Calculated properties

HSE06 run on Si vacancy with added 2 H near the interface of SiO2 on Si(001) (model 3), 3.4 Å into the Si from interface 1 (remark: one site in one model; one charge is only metastable; this method missed its lab check) finished: transition level above valence band of Si (-1/-2) = 1.27 eV